| compound | symmetry | system | method | remark | result |
|---|---|---|---|---|---|
| PrAuSn | P6_3mc | electrons as charge carriers | r2SCAN + spin-orbit coupling | The undoped crystal's own electrons and holes change the coefficient by 10 μV/K or more up to 10²¹ per cm³ at 300 K, up to 10²¹ at 600 K and up to 10²¹ at 900 K, and the second set's often at heavier doping and lower temperature too. Those values hang on the overlap, and on giving electrons and holes the same relaxation time. r2SCAN can close a real gap. In the DFT code and without spin-orbit coupling, HSE06 gives these bands no gap | thermopower S with 1e+18 carriers/cm³ at 600 K -20 μV/K; thermopower S with 1e+19 carriers/cm³ at 600 K -20 μV/K; thermopower S with 1e+20 carriers/cm³ at 600 K -28 μV/K; thermopower S with 1e+21 carriers/cm³ at 600 K -57 μV/K |
| PtSiSb | Pbca | electrons as charge carriers | HSE06 + spin-orbit coupling | - | thermopower S with 1e+18 carriers/cm³ at 600 K 59 μV/K; thermopower S with 1e+19 carriers/cm³ at 600 K -318 μV/K; thermopower S with 1e+20 carriers/cm³ at 600 K -176 μV/K; thermopower S with 1e+21 carriers/cm³ at 600 K -83 μV/K |
| Al2CO | R-3m | electrons as charge carriers | HSE06 + spin-orbit coupling | - | thermopower S with 1e+18 carriers/cm³ at 600 K -437 μV/K; thermopower S with 1e+19 carriers/cm³ at 600 K -244 μV/K; thermopower S with 1e+20 carriers/cm³ at 600 K -87 μV/K |
| La2(CN2)NCl | Cmmm | electrons | r2SCAN + spin-orbit coupling | - | thermopower S with 1e+18 carriers/cm³ at 600 K -618 μV/K; thermopower S with 1e+19 carriers/cm³ at 600 K -421 μV/K; thermopower S with 1e+20 carriers/cm³ at 600 K -236 μV/K; thermopower S with 1e+21 carriers/cm³ at 600 K -92 μV/K |
| IrGa2 | Cmcm | electrons as charge carriers | r2SCAN + spin-orbit coupling | The undoped crystal's own electrons and holes change the coefficient by 10 μV/K or more up to 10²¹ per cm³ at 300 K, up to 10²¹ at 600 K and up to 10²¹ at 900 K, and the second set's often at heavier doping and lower temperature too. Those values, of which some even have their sign reversed, hang on the overlap, and on giving electrons and holes the same relaxation time. HSE06 gives these bands no gap | thermopower S with 1e+18 carriers/cm³ at 600 K 2 μV/K; thermopower S with 1e+19 carriers/cm³ at 600 K 2 μV/K; thermopower S with 1e+20 carriers/cm³ at 600 K 3 μV/K; thermopower S with 1e+21 carriers/cm³ at 600 K 6 μV/K |
| monoclinic LaPO4 | - | free holes | HSE06 + spin-orbit coupling | - | thermopower S with 1e+18 carriers/cm³ at 600 K 761 μV/K; thermopower S with 1e+19 carriers/cm³ at 600 K 562 μV/K; thermopower S with 1e+20 carriers/cm³ at 600 K 366 μV/K; thermopower S with 1e+21 carriers/cm³ at 600 K 179 μV/K |
| KCN | Pmmn | electrons | HSE06 + spin-orbit coupling | - | thermopower S with 1e+18 carriers/cm³ at 600 K -663 μV/K; thermopower S with 1e+19 carriers/cm³ at 600 K -466 μV/K; thermopower S with 1e+20 carriers/cm³ at 600 K -276 μV/K; thermopower S with 1e+21 carriers/cm³ at 600 K -133 μV/K |
| YS2 | C2/m | free holes | HSE06 + spin-orbit coupling | - | thermopower S with 1e+18 carriers/cm³ at 600 K 700 μV/K; thermopower S with 1e+19 carriers/cm³ at 600 K 502 μV/K; thermopower S with 1e+20 carriers/cm³ at 600 K 308 μV/K; thermopower S with 1e+21 carriers/cm³ at 600 K 142 μV/K |
| h-MgO | P63/mmc | electrons | r2SCAN + spin-orbit coupling | - | thermopower S with 1e+18 carriers/cm³ at 600 K -458 μV/K; thermopower S with 1e+19 carriers/cm³ at 600 K -264 μV/K; thermopower S with 1e+20 carriers/cm³ at 600 K -100 μV/K |
| Sr2Zn(OH)6 | P21/c | holes | r2SCAN + spin-orbit coupling | The holes are so heavy that they may hop rather than move in bands, which the calculation assumes | thermopower S with 1e+18 carriers/cm³ at 600 K 761 μV/K; thermopower S with 1e+19 carriers/cm³ at 600 K 562 μV/K; thermopower S with 1e+20 carriers/cm³ at 600 K 364 μV/K; thermopower S with 1e+21 carriers/cm³ at 600 K 166 μV/K |
| Bi2S6O21 | P-1 | electrons | HSE06 + spin-orbit coupling | The electrons are so heavy that they may hop rather than move in bands, which the calculation assumes | thermopower S with 1e+18 carriers/cm³ at 600 K -723 μV/K; thermopower S with 1e+19 carriers/cm³ at 600 K -524 μV/K; thermopower S with 1e+20 carriers/cm³ at 600 K -325 μV/K; thermopower S with 1e+21 carriers/cm³ at 600 K -115 μV/K |
| Sr2PdO3 | Immm | free holes | r2SCAN + spin-orbit coupling | The undoped crystal's own electrons and holes change the coefficient by 10 μV/K or more up to 10¹⁹ per cm³ at 600 K and up to 10²⁰ at 900 K, and the second set's often at heavier doping and lower temperature too. Those values, of which some even have their sign reversed, hang on the gap, and on giving electrons and holes the same relaxation time. r2SCAN usually makes a gap too narrow. HSE06 gives these bands a gap of 2.03 eV | thermopower S with 1e+18 carriers/cm³ at 600 K -218 μV/K; thermopower S with 1e+19 carriers/cm³ at 600 K 417 μV/K; thermopower S with 1e+20 carriers/cm³ at 600 K 390 μV/K; thermopower S with 1e+21 carriers/cm³ at 600 K 195 μV/K |
| YOF | Pnma | free holes | HSE06 + spin-orbit coupling | - | thermopower S with 1e+18 carriers/cm³ at 600 K 828 μV/K; thermopower S with 1e+19 carriers/cm³ at 600 K 630 μV/K; thermopower S with 1e+20 carriers/cm³ at 600 K 433 μV/K; thermopower S with 1e+21 carriers/cm³ at 600 K 244 μV/K |
| LaGaF6 | Fm-3m | free holes | r2SCAN + spin-orbit coupling | The holes are so heavy that they may hop rather than move in bands, which the calculation assumes | thermopower S with 1e+18 carriers/cm³ at 600 K 905 μV/K; thermopower S with 1e+19 carriers/cm³ at 600 K 706 μV/K; thermopower S with 1e+20 carriers/cm³ at 600 K 508 μV/K; thermopower S with 1e+21 carriers/cm³ at 600 K 310 μV/K |
| ferruccite (NaBF4) | - | electrons as charge carriers | r2SCAN + spin-orbit coupling | - | thermopower S with 1e+18 carriers/cm³ at 600 K -524 μV/K; thermopower S with 1e+19 carriers/cm³ at 600 K -327 μV/K; thermopower S with 1e+20 carriers/cm³ at 600 K -146 μV/K |
| CdSiN2 | Pna2_1 | electrons as charge carriers | HSE06 + spin-orbit coupling | - | thermopower S with 1e+18 carriers/cm³ at 600 K -447 μV/K; thermopower S with 1e+19 carriers/cm³ at 600 K -253 μV/K; thermopower S with 1e+20 carriers/cm³ at 600 K -94 μV/K |
| InAl2As3 | Cc | electrons as charge carriers | r2SCAN + spin-orbit coupling | - | thermopower S with 1e+18 carriers/cm³ at 600 K -543 μV/K; thermopower S with 1e+19 carriers/cm³ at 600 K -351 μV/K; thermopower S with 1e+20 carriers/cm³ at 600 K -185 μV/K; thermopower S with 1e+21 carriers/cm³ at 600 K -82 μV/K |
| Bi3ScO6 | P2_1/c | free holes | HSE06 + spin-orbit coupling | - | thermopower S with 1e+18 carriers/cm³ at 600 K 734 μV/K; thermopower S with 1e+19 carriers/cm³ at 600 K 536 μV/K; thermopower S with 1e+20 carriers/cm³ at 600 K 340 μV/K; thermopower S with 1e+21 carriers/cm³ at 600 K 156 μV/K |
| LaTiO2N | I212121 | electrons | r2SCAN + spin-orbit coupling | - | thermopower S with 1e+18 carriers/cm³ at 600 K -716 μV/K; thermopower S with 1e+19 carriers/cm³ at 600 K -518 μV/K; thermopower S with 1e+20 carriers/cm³ at 600 K -324 μV/K; thermopower S with 1e+21 carriers/cm³ at 600 K -149 μV/K |
| hexagonal BN | - | free holes | HSE06 + spin-orbit coupling | - | thermopower S with 1e+18 carriers/cm³ at 600 K 765 μV/K; thermopower S with 1e+19 carriers/cm³ at 600 K 566 μV/K; thermopower S with 1e+20 carriers/cm³ at 600 K 368 μV/K; thermopower S with 1e+21 carriers/cm³ at 600 K 170 μV/K |
| rhombohedral double perovskite Ba2BiTaO6 | - | free holes | r2SCAN + spin-orbit coupling | - | thermopower S with 1e+18 carriers/cm³ at 600 K 597 μV/K; thermopower S with 1e+19 carriers/cm³ at 600 K 400 μV/K; thermopower S with 1e+20 carriers/cm³ at 600 K 214 μV/K; thermopower S with 1e+21 carriers/cm³ at 600 K 82 μV/K |
| InPSeS3 | P1 | free holes | r2SCAN + spin-orbit coupling | - | thermopower S with 1e+18 carriers/cm³ at 600 K 615 μV/K; thermopower S with 1e+19 carriers/cm³ at 600 K 418 μV/K; thermopower S with 1e+20 carriers/cm³ at 600 K 240 μV/K; thermopower S with 1e+21 carriers/cm³ at 600 K 127 μV/K |
| MgHfNi2Bi2 | I-42d | free holes | HSE06 + spin-orbit coupling | - | thermopower S with 1e+18 carriers/cm³ at 600 K 74 μV/K; thermopower S with 1e+19 carriers/cm³ at 600 K 192 μV/K; thermopower S with 1e+20 carriers/cm³ at 600 K 118 μV/K |
| CuGaSiSe4 | I-4 | electrons as charge carriers | r2SCAN + spin-orbit coupling | - | thermopower S with 1e+18 carriers/cm³ at 600 K -457 μV/K; thermopower S with 1e+19 carriers/cm³ at 600 K -273 μV/K; thermopower S with 1e+20 carriers/cm³ at 600 K -146 μV/K; thermopower S with 1e+21 carriers/cm³ at 600 K -71 μV/K |
| ordered Hg0.5Zn0.5Se | Pmn2_1 | electrons as charge carriers | r2SCAN + spin-orbit coupling | The undoped crystal's own electrons and holes change the coefficient by 10 μV/K or more up to 10¹⁸ per cm³ at 600 K and up to 10¹⁸ at 900 K, and the second set's often at heavier doping and lower temperature too. Those values hang on the gap, and on giving electrons and holes the same relaxation time. r2SCAN usually makes a gap too narrow. HSE06 gives these bands a gap of 0.81 eV | thermopower S with 1e+18 carriers/cm³ at 600 K -220 μV/K; thermopower S with 1e+19 carriers/cm³ at 600 K -94 μV/K |
| Pt(SO4)2 | C2/m | electrons as charge carriers | r2SCAN + spin-orbit coupling | - | thermopower S with 1e+18 carriers/cm³ at 600 K -741 μV/K; thermopower S with 1e+19 carriers/cm³ at 600 K -543 μV/K; thermopower S with 1e+20 carriers/cm³ at 600 K -346 μV/K; thermopower S with 1e+21 carriers/cm³ at 600 K -159 μV/K |
| K2MoO2S2 | C2/c | electrons | HSE06 + spin-orbit coupling | - | thermopower S with 1e+18 carriers/cm³ at 600 K -678 μV/K; thermopower S with 1e+19 carriers/cm³ at 600 K -480 μV/K; thermopower S with 1e+20 carriers/cm³ at 600 K -281 μV/K; thermopower S with 1e+21 carriers/cm³ at 600 K -89 μV/K |
| La2O2(O2) | C2/m | free holes | HSE06 + spin-orbit coupling | - | thermopower S with 1e+18 carriers/cm³ at 600 K 783 μV/K; thermopower S with 1e+19 carriers/cm³ at 600 K 585 μV/K; thermopower S with 1e+20 carriers/cm³ at 600 K 389 μV/K; thermopower S with 1e+21 carriers/cm³ at 600 K 208 μV/K |
| SnV4O12 | C2 | electrons as charge carriers | r2SCAN + spin-orbit coupling | The electrons are so heavy that they may hop rather than move in bands, which the calculation assumes | thermopower S with 1e+18 carriers/cm³ at 600 K -792 μV/K; thermopower S with 1e+19 carriers/cm³ at 600 K -594 μV/K; thermopower S with 1e+20 carriers/cm³ at 600 K -396 μV/K; thermopower S with 1e+21 carriers/cm³ at 600 K -196 μV/K |
| molybdite (MoO3) | - | electrons as charge carriers | r2SCAN + spin-orbit coupling | - | thermopower S with 1e+18 carriers/cm³ at 600 K -690 μV/K; thermopower S with 1e+19 carriers/cm³ at 600 K -492 μV/K; thermopower S with 1e+20 carriers/cm³ at 600 K -296 μV/K; thermopower S with 1e+21 carriers/cm³ at 600 K -116 μV/K |
| Hg3BeTe4 | P-43m | free holes | r2SCAN + spin-orbit coupling | The undoped crystal's own electrons and holes change the coefficient by 10 μV/K or more up to 10¹⁹ per cm³ at 600 K and up to 10¹⁹ at 900 K, and the second set's often at heavier doping and lower temperature too. Those values, of which some even have their sign reversed, hang on the gap, and on giving electrons and holes the same relaxation time. r2SCAN usually makes a gap too narrow. HSE06 gives these bands a gap of 0.63 eV | thermopower S with 1e+18 carriers/cm³ at 600 K 10 μV/K; thermopower S with 1e+19 carriers/cm³ at 600 K 370 μV/K; thermopower S with 1e+20 carriers/cm³ at 600 K 200 μV/K; thermopower S with 1e+21 carriers/cm³ at 600 K 72 μV/K |
| ZnTiF6 | R-3 | free holes | r2SCAN + spin-orbit coupling | - | thermopower S with 1e+18 carriers/cm³ at 600 K 860 μV/K; thermopower S with 1e+19 carriers/cm³ at 600 K 661 μV/K; thermopower S with 1e+20 carriers/cm³ at 600 K 463 μV/K; thermopower S with 1e+21 carriers/cm³ at 600 K 267 μV/K |